Calculated properties

formula, space group, system, theory, result
orthorhombic CsPt₄Sb₂, Cmmm, -, r²SCAN+rVV10, cell volume per atom 24.0 Å³/atom
monoclinic NaB₂F₇, C2, no spin, GGA-PBE, formation energy per atom -2.89 eV per atom
tetragonal CsHg₄As₃, P4/mmm, -, r2SCAN meta-GGA, cell volume per atom 28.4 Å³/atom
tetragonal KCuTe₂, P4/nmm, -, r2SCAN meta-GGA, formation energy per atom -0.57 eV per atom
NaCdOF, P4/mmm, -, HSE06 hybrid DFT, calculated bandgap energy 1.28 eV
V2IrB2, Cmmm, -, r2SCAN meta-GGA, crystal density 10.46 g/cm3; crystal binding energy relative to isolated atoms 6.52 eV per atom; N(EF) 0.58 per eV per atom
Eu2CdZn, Fm-3m, -, r2SCAN meta-GGA, bulk modulus 36 GPa
orthorhombic Rb₂CoSe₂, Ibam, -, r2SCAN meta-GGA, maximum local moment m_max 2.32 μB; μ0M 0.00 T; energy advantage of parallel spin alignment over the best alternative arrangement -95 meV per magnetic atom
Cs3CdBr5, I4/mcm, -, r2SCAN meta-GGA, magnetic moment 0.00 μ_B/atom
monoclinic RbLiFe₂O₄, P2₁, -, r2SCAN meta-GGA, crystal density 3.67 g/cm3; signed distance to the hull of all other phases (positive above) 47 meV/atom; crystal binding energy relative to isolated atoms 4.69 eV per atom
hexagonal K₂W₃Mo₃Se₆, P6̄, -, r2SCAN meta-GGA, cell volume per atom 23.6 Å³/atom
cubic Cs₂GaMoF₆, Fm3̄m, -, r²SCAN+U, crystal density 4.70 g/cm3; signed distance to the hull of all other phases (positive above) 112 meV/atom
GdNi3Sn2, P6/mmm, -, r2SCAN meta-GGA, shear modulus G 42 GPa; Young's modulus E 112 GPa
monoclinic RbIn₅S₈, C2/m, -, r²SCANh, formation energy per atom -0.91 eV per atom
trigonal Rb₂Sr₂Ir₂O₉, P3, -, r2SCAN meta-GGA, maximum local moment m_max 1.00 μB; μ0M 0.00 T; energy advantage of parallel spin alignment over the best alternative arrangement -84 meV per magnetic atom
tetragonal Mo₆ReMn, I4/mmm, -, r2SCAN meta-GGA, signed distance to the hull of all other phases (positive above) 41 meV/atom
orthorhombic Mn₂CoGe₂, Pmma, -, r2SCAN meta-GGA, crystal density 7.29 g/cm3; signed distance to the hull of all other phases (positive above) 34 meV/atom; crystal binding energy relative to isolated atoms 3.96 eV per atom; N(EF) 0.42 per eV per atom
PbBeF4, P4/n, -, r²SCAN+rVV10, magnetic moment 0.00 μ_B/atom
monoclinic Ca₂Ti₃O₈, C2/m, -, G0W0 with the Bethe-Salpeter equation (from r²SCAN), lowest zero-momentum exciton energy EX (G0W0/BSE) 4.19 eV; calculated binding energy of the exciton associated with the optical gap 0.88 eV
SnGeS2, Pmc21, -, GW (G0W0 from r²SCAN), calculated bandgap energy 1.54 eV
triclinic S₂O₃F₄, P1, -, r²SCAN+D4, formation energy per atom -1.54 eV per atom
trigonal LiCaCuF₆, P3̄1c, -, r2SCAN meta-GGA, calculated bandgap energy 2.18 eV
tetragonal U₂IrC₂, I4/mmm, -, r2SCAN meta-GGA, magnetic moment 0.53 μ_B/atom
Lu2MnGa6, Fm-3m, -, GGA-PBE, calculated bandgap energy 0.00 eV